Computed values

* Pd$_{3}$W (#69): DFT (r2SCAN) volume per atom 15 A^3/atom
* Be$_{3}$Sr$_{3}$Sb$_{2}$AsH$_{3}$ (#146): hybrid DFT (HSE06) effective mass of electrons 0.47 m_0